DFT-HSE06 run on cubic diamond (C), Fe(C), ground-state configuration in each charge state (remark: it may have changed its form) finished: (0/-1) charge transition level above the VBM at +1% strain under uniaxial stress along [110], most favorable defect orientation = 3.800 eV